{"compound": "the reaction cyclo[CH2CHCHCH2CHCHCHCH]* → cyclo[CCH2CHCHCHCHCH2CH]* + H* on Al/Cu-terminated θ-CuAl2(101)", "method": "RPBE//rev-vdW-DF2", "energy of the transition state relative to the gas-phase reactant [eV]": 1.61}
{"compound": "α-cristobalite SiO2(101) with 4.9 single silanols per nm²", "system": "reaction O-H* + MnCp2 → O-Mn(C5H5)* + CpH (first ligand exchange), 1.63 nm² cell", "method": "rev-vdW-DF2//r²SCAN+rVV10", "remark": "r2SCAN+rVV10 missed its lab check on barriers; a spin crossing wasn't calculated", "activation barrier (from the adsorbed state) [eV]": 1.49, "transition-state energy (relative to the separated reactants) [eV]": -0.31, "reverse barrier (from the adsorbed products) [eV]": 0.61, "overall barrier (largest rise from any state to a later one, desorption included) [eV]": 1.49}
{"compound": "Si(001)-2×1 with all other surface sites capped by H", "system": "band of the antisymmetric C-H stretch of CH3 bonded to Si (2 modes per cell) at the reacting site after the step SiH3CH3(g) → SiH3* + CH3* (at the two atoms of one dimer (bare Si and bare Ge)), lateral cell size 2.4 nm²", "method": "rev-vdW-DF2", "remark": "the product may have lower forms", "harmonic wavenumber (intensity-weighted mean) [cm-1]": 3005}
{"compound": "decomposition of SiHCl₃* to SiHCl₂* + Cl* over silicon-terminated tetragonal MoSi₂(112) with preadsorbed bromine (6.5 atoms/nm²)", "system": "simulation cell of 1.24 nm² in the surface plane", "method": "optB88-vdW//rev-vdW-DF2", "remark": "the same calculation in rev-vdW-DF2 missed its lab check on clean surfaces' barriers; the layer has a lower arrangement that the search missed; the barrier may be too high, as the path starts above the reactants' lowest state; the surface itself rearranges; counts from the reactant's rearranged layer; the top may be too high, as its layer is in a higher form than the reactant's", "energy of the transition state relative to the gas-phase reactant [eV]": 1.87}
{"compound": "second intermediate in the aqueous cleavage of the Si-Si bond of SiH2-SiH2 in the ring SiH2(SiH2)5 (a cluster model of amorphous silicon) by F⁻", "system": "3 further explicit waters, etchant at 1 mol/L, associative path; at this point: with the bond broken and a new group on the center", "method": "ωB97M-V/SMD//B3LYP-D4", "intrinsic atomic orbital charge on the central Si [e]": 0.90, "intrinsic atomic orbital charge on the leaving Si [e]": -0.34, "Si-F Wiberg bond order (new bond)": 0.53}
{"compound": "HF-modified α-Al₂O₃(1-102) (6.6 molecules/nm² adsorbed on the bare surface)", "system": "removal of one surface atom as H2O(g), lateral cell area of 1.22 nm²", "method": "RPBE//r²SCAN+rVV10", "remark": "not checked against measurements; an upper bound", "removal energy (at the easiest site found, with any ligands taken from the surface) [eV]": 1.80}
{"compound": "step SiF₃(N(CH₃)(SiH₃)) + H₂O → SiH₃(NHCH₃) + SiF₃(OH) in aqueous medium", "system": "1 M in pure H2O, no dissociation, no explicit solvent waters", "method": "ωB97M-V/SMD//B3LYP-D4", "remark": "checked against only a few measurements", "Gibbs energy of reaction at 25 °C [kJ/mol]": -34.7, "electronic energy of reaction [kJ/mol]": -18.4}
{"compound": "amorphous In-Zn oxide (In:Zn = 1:2)", "system": "Zn atom (bonded to 4 O; 2.87 Å from the defect) at an O vacancy (charge 0; the missing O was bonded to 3 Zn; nearest metals Zn at 1.5 Å, Zn at 1.7 Å, Zn at 1.7 Å, Zn at 2.9 Å and Zn at 3.2 Å)", "method": "HSE06 on r²SCAN geometries", "remark": "such values missed their lab check; a learned potential made the glass", "quadrupole coupling C_Q of ⁶⁷Zn [MHz]": -22.7}
{"compound": "beta-N₄Si₃", "space_group": "P6₃/m, #176", "system": "Hᵢ-Ti_Si, most favourable atomic arrangement for each defect charge", "method": "DD-r²SCAN", "remark": "not checked against measurements", "lowest principal value of the elastic dipole (positive if it expands the crystal) (charge -1, Fermi level at the valence band top) [eV]": 9.3, "middle principal value of the elastic dipole (positive if it expands the crystal) (charge -1, Fermi level at the valence band top) [eV]": 17.0, "highest principal value of the elastic dipole (positive if it expands the crystal) (charge -1, Fermi level at the valence band top) [eV]": 22.5}
{"compound": "zinc-blende Ge₀.₅Si₀.₅", "system": "W_Ge defect, ordered host, defect in charge state -2", "method": "r2SCAN", "displacement of W from the lattice site [Å]": 0.00}
{"compound": "YF₃(010) with a single YF₃ unit added", "system": "reaction Y* + F* + SiCl4(g) → YCl* + SiFCl3(g) at the added Y atom (originally bonded to 6 F), lateral cell area of 1.66 nm²", "method": "RPBE//r²SCAN+rVV10", "remark": "not checked against measurements", "reaction energy of the ligand's uptake [eV]": -0.31}
{"compound": "MoO2Cl2 adsorbed on bare NiO(100)", "system": "coverage 0.73 per nm², intact", "method": "r²SCAN+rVV10", "remark": "no Hubbard U", "net Bader charge on the adsorbate [e]": -0.29, "vacuum level shift on adsorption [eV]": 0.82, "magnitude of the adsorbate's Hirshfeld spin moment [μB]": 0.00}
{"compound": "Y₂Si₂O₇ in the amorphous state", "system": "one H2O molecule", "method": "PBE0-D3(BJ) on r²SCAN+rVV10 geometries", "remark": "not checked against measurements; a learned potential made the glass; for the intact gas, which may also react with the glass; in some cells the gas reacts beyond the saddle, or a lower path may be missing, or what the saddle joins is unconfirmed, or the barrier is only a lower bound for its path, or one of the path's saddles is unconfirmed, so the barrier may be too low, or the top is approximate, as no saddle converged", "barrier to permeation (highest point of the easiest path through the glass, relative to the free gas, median over 5 cells) [eV]": 1.14, "barrier to diffusion (highest point of the easiest path through the glass, relative to the lowest site, median over 5 cells) [eV]": 2.36}
{"compound": "hydrogen-doped α-Ga₂O₃ (R-3c), 2.08% O-site substitution, 1.3×10²¹ cm⁻³", "system": "periodically repeated neutral dopants, lattice constants fixed at the undoped r2SCAN values, no SOC", "method": "r2SCAN", "remark": "the same calculation in HSE06 missed its lab check", "calculated change in the band gap (undoped host with as many electrons in jellium) [eV]": -0.018, "optical effective mass (undoped host with as many electrons in jellium) [m_e]": 0.437, "unscreened plasma energy (undoped host with as many electrons in jellium) [eV]": 2.02}
{"compound": "O diffusion in bulk Ir", "method": "rev-vdW-DF2", "remark": "the same calculation in r2SCAN missed its lab check", "migration barrier of the interstitial O [eV]": 2.28}
{"compound": "CH₃O on the (321) surface of molybdenum precovered with 10.8 fluorine atoms per nm²", "system": "simulation cell of 1.11 nm² in the surface plane", "method": "rev-vdW-DF2", "net Bader charge on the adsorbate [e]": -0.50, "work function change on adsorption [eV]": -0.21, "highest harmonic wavenumber of the adsorbate [cm-1]": 3067}